{"formula": "amorphous In2O3", "case": "O atom (bonded to 4 In at 2.08 to 2.39 Å), defect-free, quenched sample 4", "xc": "r2SCAN with semicore states", "remark": "such values missed their lab check; a learned potential made the glass", "C_Q(¹⁷O) [MHz]": -0.86}
{"formula": "non-crystalline In–Ga–Zn oxide with [In]:[Ga]:[Zn] = 4:1:1", "case": "O atom (bonded to 2 In and 1 Ga at 1.85 to 2.17 Å), defect-free, melt-quenched sample 2", "xc": "HSE06 on r2SCAN geometries", "remark": "such values missed their lab check; a learned potential made the glass", "C_Q(¹⁷O) [MHz]": 4.68}
{"formula": "HfO2 (monoclinic, (001) orientation) on SiO2 (amorphous)", "case": "Si atom (bonded to 3 O at 1.67 to 1.70 Å and 1 Hf at 2.79 Å; 1.7 Å from the defect's centre; 0.6 Å into the amorphous SiO2 from the interface) at an O vacancy (charge 0; 0.5 Å into the monoclinic HfO2 from the interface) in a stack", "xc": "r2SCAN ΔSCF on HSE06 geometries", "remark": "atoms' shifts narrowly missed their lab check; one small model of the interface; the frozen core made Si's shifts 12% too large in test molecules", "Si 2p binding energy shift relative to the average inside the defect-free amorphous SiO2 [eV]": -2.03}
{"formula": "rupture of the silicon–oxygen bond of the low-k organosilicate model compound Si(CH3)3-OH by HF in an aqueous medium", "case": "extra explicit H2O: 3, etchant: 1 mol/L, pathway: direct, no adduct", "xc": "ωB97M-V/C-PCM//B3LYP-D4", "remark": "this method missed its lab check", "activation free energy at 25 °C (largest rise from the reactants or any earlier minimum) [kJ mol⁻¹]": 119.3, "log10 of the Eyring rate constant per bond (s⁻¹) at 25 °C and 1 M etchant": -8.1}
{"formula": "NiSi", "sg": "Pnma", "case": "Al on Si's site, MnP type structure, 96-site supercell", "xc": "DFT-r2SCAN", "intermediate principal component of the force-dipole tensor [eV]": 1.5, "greatest principal value of the double-force tensor [eV]": 2.1}
{"formula": "dissociation of an isolated ScCl3 molecule into ScCl2 and Cl⁻ upon capture of a free electron", "xc": "PBE0-D3(BJ)//ωB97X-D3(BJ)", "remark": "not checked against measurements", "0 K thermochemical threshold energy [eV]": 1.68}
{"formula": "surface-fluorinated α-Al2O3(0001), 15.3 F nm⁻²", "case": "ligand transfer F* + Ga(CH3)3 → CH3* + GaF(CH3)2, which hands CH3 to a top Al atom (originally bonded to 3 O and 3 F), lateral cell area of 1.37 nm²", "xc": "ωB97M-V//r2SCAN+rVV10", "remark": "not checked against measurements", "adsorption energy of the unreacted molecule (negative = exothermic) [eV]": -0.42}
{"formula": "monoclinic HfO2", "sg": "P2_1/c", "case": "V_O-Y_Hf associate, defect charge 0, S = 1/2, O position (3 × Hf, d_avg = 2.08 Å), ~C1 point symmetry", "xc": "DFT-HSE06", "total spin population on the Hf atoms [electrons]": 0.52, "total spin population on the O atoms [electrons]": 0.32, "total spin population on the Y atoms [electrons]": 0.16}
{"formula": "D019 Al3Y", "sg": "P6_3/mmc", "xc": "DFT-r2SCAN", "remark": "not checked against measurements", "area fraction of open FS sheets [%]": 90, "contribution of closed hole sheets to the total Fermi surface area [%]": 10}
{"formula": "reaction MoO2Br2(g) + 2/3 NH3(g) → Mo(s) + 1/3 N2(g) + O2(g) + 2 HBr(g)", "xc": "r2SCAN+rVV10//rev-vdW-DF2", "remark": "this method missed its lab check, putting depositions too far uphill", "ZPE-uncorrected reaction energy (electronic energies only) [eV]": 6.09, "free energy of reaction, ΔG_r, at 200 °C and a partial pressure of 1 bar for each gas [eV]": 4.84, "free energy of reaction, ΔG_r, at 300 °C and a partial pressure of 1 bar for each gas [eV]": 4.63, "free energy of reaction, ΔG_r, at 400 °C and a partial pressure of 1 bar for each gas [eV]": 4.42}
{"formula": "the aqueous cleavage of the B-O bond of [B(OH)2F-OSiH3]⁻ (a cluster model of borosilicate glass) by water (helped by H3PO4)", "case": "3 further explicit waters, etchant at 1 mol/L, dissociative path", "xc": "ωB97M-V/C-PCM//B3LYP-D4", "remark": "this method missed its lab check; the change with temperature is unreliable", "log10 of the Eyring rate constant per bond (s⁻¹) at 80 °C and 1 M etchant": 8.6, "log10 of the Eyring rate constant per bond (s⁻¹) at 160 °C and 1 M etchant": 7.8}
{"formula": "non-crystalline In–Ga–Zn oxide with [In]:[Ga]:[Zn] = 1:4:1", "case": "In atom (bonded to 6 O at 2.10 to 2.31 Å), defect-free, melt-quenched sample 2", "xc": "r2SCAN with semicore states", "remark": "such values missed their lab check, which had only other elements; a learned potential made the glass; the sign means little, as η is near 1", "¹¹⁵In C_Q [MHz]": 208}
{"formula": "F-exchanged Si(100)-(2×1):Cl (one Cl per dimer atom) with 0.8 Cl per nm² converted to F", "case": "lateral cell area of 1.18 nm²", "xc": "HSE06//r2SCAN+rVV10", "remark": "r2SCAN+rVV10 missed its lab check on level shifts", "E_VBM − E_vac for the upper half of the slab [eV]": -6.58, "LUMO level of the upper half of the slab relative to vacuum [eV]": -4.86}
{"formula": "otherwise clean GaN(11-20) surface", "case": "reaction CH3* + H* → CH4(g) (recombinative desorption) at two bonded surface atoms (Ga-CH3 and N-H), 1.14 nm² slab cell", "xc": "r2SCAN+rVV10", "remark": "not checked against measurements", "E_rxn to fully separated products [eV]": 0.92, "reaction energy with products still adsorbed [eV]": 0.67, "energy cost of desorbing the gaseous product from the surface [eV]": 0.25}
{"formula": "aqueous-phase [Al(C2F3O2)(H2O)5]2+", "case": "octahedral, singlet, ligand bound by 1 carboxyl O; ligand, in any protonation state: trifluoroacetate", "xc": "B3LYP-D4/C-PCM with no outer waters", "d(Al–O_carboxyl) [angstrom]": 1.867, "minimum Al–O(H2O) bond distance [angstrom]": 1.895, "greatest aluminum–oxygen bond length to an aqua ligand [angstrom]": 1.924}
{"formula": "tetragonal (P42/nmc) phase of Hf0.5Zr0.5O2 doped with Sr on 3.12% of cation sites, with 1.56% of the O sites vacant for charge compensation", "case": "Zr16Hf15SrO63 SQS supercell, one configuration, matched to the polar phase's (001) plane at 0% biaxial strain, own lowest-energy orientation", "xc": "DFT-PBEsol", "remark": "the same calculation in r2SCAN+rVV10 missed its lab check; the tetragonal cell is distorted, and is tetragonal only on average", "mean static relative permittivity at constant strain": 34.5, "clamped static out-of-plane κ for a fourfold axis lying in the film plane": 43.2, "minimum principal static dielectric constant (clamped, constant strain)": 21.9, "middle principal static relative permittivity at fixed strain": 33.3, "largest principal static dielectric constant at fixed strain": 48.4}
{"formula": "4H-SiC (P63mc) with B on 2.08% of the C sites (1.0×10²¹ cm⁻³)", "case": "periodic array of neutral dopants, site beside 4 Si (quasi-cubic), at the undoped r2SCAN lattice, site symmetry 3m, no spin-orbit coupling", "xc": "TASK on r2SCAN geometries", "remark": "not checked against measurements; another form is close in energy, and other methods may prefer it", "M_tot per dopant [μ_B]": 0.34, "B local moment [μ_B]": 0.05, "magnetization on the sites adjacent to B [μ_B]": 0.03}
{"formula": "In and Gd co-doped wurtzite AlN (12.5% and 12.5% of cation sites, respectively)", "case": "σ = 0, single SQS configuration, Al36In6Gd6N48", "xc": "r2SCAN+rVV10", "mean Z*_⊥(Al), perpendicular to c [e]": 2.60, "mean Z*_∥(Al), parallel to c [e]": 2.71, "mean Z*_⊥(Gd), perpendicular to c [e]": 3.19, "mean Z*_∥(Gd), parallel to c [e]": 3.31, "mean Z*_⊥(In), perpendicular to c [e]": 2.70, "mean Z*_∥(In), parallel to c [e]": 3.04}
{"formula": "pristine Co(0001)", "case": "surface Co atom (bonded to 9 Co, and to Si and Cl of the adsorbate; 0.1 Å above the adsorbate-free surface's top heavy atom) beside reacted SiHCl3 (split into Cl2Si (on Co), H (on Co) and Cl (on Co)), θ = 1.19 nm⁻²", "xc": "PBEsol ΔSCF on r2SCAN+rVV10 geometries", "remark": "its lab check passed, but had no case like this; other products may be lower; about the mean of a spin-split line", "Co 2p3/2 CLS relative to the substrate component [eV]": -0.17}
{"formula": "Ta(NtBu)(NEt2)3 adsorbed on Ge(100)-(2×1), with one Cl on each dimer atom", "case": "associative (non-dissociative) adsorption at 0.39 nm⁻²", "xc": "RPBE-D3//r2SCAN+rVV10", "remark": "not checked against measurements; the gap nearly closes, so it's sensitive to the cell and method", "ΔE_ads (negative means binding) [eV]": -0.72}
{"formula": "WOF3* dissociation to WF3* + O* at the (110) surface of tungsten", "xc": "optB88-vdW//rev-vdW-DF2", "remark": "the same calculation in rev-vdW-DF2 missed its lab check; the barrier may be too low, as DFT didn't follow the whole path", "forward activation barrier from the adsorbed reactant [eV]": 0.68}
{"formula": "non-crystalline In–Ga–Zn oxide with [In]:[Ga]:[Zn] = 4:2:3", "case": "O atom (neighbours Ga at 1.87 Å (which has 4 O), In at 2.04 Å (5 O), In at 2.19 Å (6 O)), sample 1, generated by quenching, no defect introduced, smeared by 1 eV, energy axis anchored to the peak position measured for ZnO", "xc": "LAK with a full core hole on r2SCAN geometries", "remark": "not checked against measurements; a learned potential made the glass", "σ_peak (O K-edge absorption, 1st of 2 peaks) [Mb]": 1.02, "O K-edge absorption cross section at the 2nd of 2 peaks [Mb]": 0.89}
{"formula": "a-In-Ga-O (cation ratio In:Ga = 1:2)", "case": "O atom (bonded to 1 In and 2 Ga at 1.80 to 2.11 Å), defect-free, melt-quenched sample 2", "xc": "HSE06 on r2SCAN geometries", "remark": "such values missed their lab check; a learned potential made the glass", "C_Q(¹⁷O) [MHz]": -4.31}
{"formula": "LiB (lithium boride)", "sg": "P6_3/mmc", "xc": "LAK", "remark": "not checked against measurements; the lattice has imaginary phonons at 295 K in one or more functionals", "product of bulk resistivity and electron mean free path for current along a, with constant mean free path [×10⁻¹⁶ Ω m²]": 66.0, "(ρ₀λ)_c, constant mean free path [×10⁻¹⁶ Ω m²]": 7.14, "(ρ₀λ)_avg, average over transport directions, constant mean free path [×10⁻¹⁶ Ω m²]": 17.6}